{"compound": "cobalt palladium phosphide (CoPd5P)", "space_group": "No. 123", "method": "DFT (r2SCAN)", "volume [Å³ per atom]": 14.6}